Calculated properties

DFT (LDA) run on chalcopyrite MgSiAs2 (I-42d), Hf substituting for Mg, 1 in 10 (remark: doubtful: the moment doesn't fit the electron count, so bands are partly filled on this k-mesh) finished: total spin magnetic moment of the cell = 1.639 μB, maximum local spin moment = 0.573 μB
r²SCAN+rVV10 run on NiAl2, (100) thin film, approximately 8 Å in thickness, {100}-oriented with respect to the parent tetragonal axes finished: density of states N(E) averaged over approximately EF ± 0.2 eV = 0.297 states/eV per atom
HISS run on Sc3RhAl3Sn2 (P-62m) finished: computed bandgap energy = 0.00 eV
TM run on Zr2Sn3S7Se3 (Cm), free-standing 2D crystal, 1 layer thick finished: valence band maximum below the vacuum level = 6.30 eV
r²SCAN+SOC run on ordered InP0.2As0.8 (I4/mmm), (100) slab, d_slab = 7.9 Å (remark: doubtful) finished: density of states N(E) averaged over approximately EF ± 0.2 eV = 0.406 states/eV per atom
PBEsol+DMFT run on ordered Mg0.25Zn0.75O (C2/m), Ni atom occupying a Zn lattice site (site 2 of 2), 16.7% Ni-doped finished: max. long-lived d moment (PM state) = 1.910 μB, maximum instantaneous local moment of a d shell = 1.935 μB
BEEF-vdW run on Cr3Co (Cmcm), (001) surface, 8.0 Å film (remark: doubtful) finished: density of states N(E) averaged over approximately EF ± 0.2 eV = 1.249 states/eV per atom, spin polarization ratio near the Fermi energy = 28.38 %, maximum local spin moment = 1.673 μB
DFT (r2SCAN) run on ZrTi2Al5 (C2/m), neutral Al vacancy (next to 6 Al, 4 Ti and 2 Zr), 32-atom cell finished: density of states N(E) averaged over approximately EF ± 0.4 eV = 0.522 states/eV per atom